DFT results

According to PBE0-D3(BJ), gaseous Fe(thd)2 (thd: 2,2,6,6-tetramethyl-3,5-heptanedionato) has an energy of the triplet relative to the quintet of 73.4 kJ/mol.
At the PBE0-D3(BJ) level, gaseous Fe(guan)2 (guan: N,N'-diisopropyl-2-dimethylamidoguanidinato) shows an energy of the triplet relative to the quintet of 39.5 kJ/mol.